Computed values

DFT (PBE) run on (11-20) wurtzite CdSe surface, 8.6 Å film (remark: doubtful: it includes the strain energy of another functional's geometry) finished: surface formation energy = 0.22 J m-2
PBEsol+D3(BJ) run on (001) Cu surface, 5.5 Å film (remark: doubtful: it includes the strain energy of another functional's geometry) finished: surface formation energy = 2.94 J m-2; vs experiment: Cu (Fm-3m): mean surface energy = 1.65 J/m² (solid-vapor)